Task: estimate the r2SCAN on r2SCAN+rVV10 geometries result for a Cl atom (bonded to Mo, and to Hf of the surface; accepting an H bond from N) of intact adsorbed MoO2Cl2 on aminated m-HfO₂(001) surface with bridging NH₂ and bridging OH coverages of 3.8 and 3.8 nm⁻², respectively (θ = 0.95 nm⁻²) (remark: the surface is metastable, as it has a lower form).
Answer: Bader charge of Cl (ground state) -0.67 e, Bader charge of Cl (with the core hole, counting its charge) 0.02 e and adsorbate's gain of Bader electrons with the core hole (which overstates the charge transfer) 0.19